Calculated properties

Ta(110)/SrF2(111) stack | r2SCAN+rVV10 with HSE06 band edges | Φ_Bn 2.36 eV
interface of Si0.75Ge0.1875Sn0.0625 with SiGe (Ge fraction 0.5) (substrate: Si0.5Ge0.5(001)) | HSE06 + SOC | CBO (Si0.5Ge0.5 relative to Si0.75Ge0.1875Sn0.0625) 0.157 eV | VBO (Si0.75Ge0.1875Sn0.0625 relative to Si0.5Ge0.5) -0.110 eV | calculated band gap E_g of Si0.75Ge0.1875Sn0.0625 0.921 eV | calculated band gap E_g of Si0.5Ge0.5 0.968 eV
L12 Fe3Ga (Pm-3m) | DFT (r2SCAN) | density ρ 8.16 g cm⁻³ | signed distance to the hull of all other phases (positive above) -26 meV atom⁻¹ | cohesive energy (E_coh) 4.33 eV/atom | DOS at the Fermi level 0.39 per eV per atom
SmRh(110) [Pm-3m]/CaO(100) [Fm-3m] interface, fit 2 | r2SCAN+rVV10 (remark: this method failed a lab check: work of separation) | work of separation 1.18 J m-2